We ran optPBE-vdW on the (110) CdAg2SiS2Se2 surface [Fmm2] (t_film = 14.1 Å) and found that its electron affinity χ is 5.30 eV. When the (010) surface of Cd5STe4 [Cm] (6.8 Å film) is calculated with r²SCAN+D4, the electron affinity χ is 3.68 eV. We ran PBEsol on the (100) surface of KMnCl3 [P4/mbm] (6.9 Å film) (remark: not the ground state) and found that its electron affinity χ is 3.55 eV. We ran HSE06 on a (001) film of Pb3S2Br2 (about 8 Å thick (on the ordered crystal's own axes), with Cl for the outermost Br) and found that its electron affinity χ is 3.41 eV. When the (100) SnK2Br4 surface [C2/m] (t_film = 12.4 Å) is calculated with PBEsol, the electron affinity χ is 3.43 eV. We ran r2SCAN on the (11-20) Hf2CN4 surface [P-3m1] (t_film = 8.8 Å) and found that its electron affinity χ is 2.82 eV. We ran r²SCAN+D3(BJ) on a nanosheet of Sn2MgO3 [Pmmn] (1 layer thick) and found that its electron affinity χ is 2.53 eV. We ran LDA on a nanosheet of ZnYPS and found that its electron affinity χ is 5.37 eV. We ran LDA on a neutral Se-on-Sn antisite in a sheet of Sn2TeSe6 (27-atom cell) and found that its electron affinity χ is 5.04 eV. We ran PBEsol on the (100) Zn4HgS3Se2 surface [Imm2] (t_film = 7.9 Å) and found that its electron affinity χ is 4.18 eV. When a sheet of PtSe2 [R-3m] (5 layers) is calculated with HSE12s, the electron affinity χ is 4.68 eV. When the (11-20) Zn2KRbP2 surface [P-3m1] (t_film = 10.1 Å) is calculated with r2SCAN, the electron affinity χ is 2.23 eV. We ran r²SCAN+D3(BJ) on the (001) alpha-silver metavanadate surface (t_film = 10.6 Å) and found that its electron affinity χ is 4.85 eV. We ran r2SCAN on the (100) InCaO2Cl surface [C2/m] (t_film = 10.8 Å) and found that its electron affinity χ is 4.14 eV. We ran MS0 on the (100) orthorhombic perovskite yttrium indium oxide surface (t_film = 8.7 Å) and found that its electron affinity χ is 3.62 eV. When the (001) Ag2SrGeS4 surface [I222] (t_film = 7.6 Å) is calculated with r²SCAN+SOC, the electron affinity χ is 3.59 eV. We ran HISS+SOC on the (101) Ni2La2O5 surface [P42/m] (t_film = 8.3 Å) and found that its electron affinity χ is 2.54 eV. We ran r²SCAN+D3(BJ) on a nanosheet of Sb2S2Te [R-3m] (1 layer thick) and found that its electron affinity χ is 4.79 eV. When the (11-20) CaBa4Te5 surface [R-3m] (t_film = 7.2 Å) is calculated with HISS, the electron affinity χ is 2.41 eV. When the (010) Cu2SiTe3 surface [Fdd2] (t_film = 12.5 Å) is calculated with r2SCAN, the electron affinity χ is 4.96 eV. When the (110) Sn2CaS5 surface [P-1] (t_film = 7.7 Å) is calculated with HSE06, the electron affinity χ is 5.28 eV. When the (100) AlGa4As5 surface [I-4] (t_film = 9.0 Å) is calculated with PBEsol, the electron affinity χ is 4.08 eV. We ran HSEsol on the (100) Ag2GeSTe2 surface [Cmc21] (t_film = 13.0 Å) and found that its electron affinity χ is 4.32 eV. When the (100) TlCs2Sb surface [Imm2] (t_film = 6.9 Å) is calculated with r²SCAN+D3(BJ)-ATM+SOC, the electron affinity χ is 2.22 eV. We ran HSE06 on the (10-10) YLi3As2 surface [P-3m1] (t_film = 10.9 Å) and found that its electron affinity χ is 3.48 eV. When the (110) HfCu2Se2Te surface [C2/m] (t_film = 3.8 Å) is calculated with r2SCAN, the electron affinity χ is 4.40 eV. When the (010) WZrMn2O8 surface [Cmmm] (t_film = 10.5 Å) is calculated with PBEsol (remark: not the ground state), the electron affinity χ is 5.75 eV. We ran rVV10 on a nanosheet of PdLi2Br6 [P-31m] (1 layer thick) and found that its electron affinity χ is 5.98 eV. We ran HISS on the (010) Na3SbCo2O6 surface [C2/m] (t_film = 9.1 Å) and found that its electron affinity χ is 1.63 eV. We ran HSEsol on the (100) ScSr2O3Cl surface [P4/nmm] (t_film = 10.2 Å) and found that its electron affinity χ is 1.36 eV. We ran HSE06@PBE on a nanosheet of Sn3S4Se2 [C2/m] (layer count 2) and found that its electron affinity χ is 5.00 eV. We ran PBEsol on the (010) NiCs2Po2 surface [Immm] (t_film = 8.4 Å) and found that its electron affinity χ is 2.77 eV.